DFT results

When delafossite CuCoO2 (space group #166) (gap: HSE06, wavelength: 240, period: 100, width: 30, height: 150) is calculated with Meep, on r2SCAN+U with the gap of HSE06, the wire-grid polarisation extinction ratio for 240 nm light is 43.9 dB and the optical transmission through the wire-grid polarizer (WGP) at 240 nm is 38 %.